Calculations on In incorporated on the Ti sublattice in tausonite (SrTiO3) with DD-RSH-CAM yield a displacement of the In atom from the lattice site (charge +1) of 0.05 Å.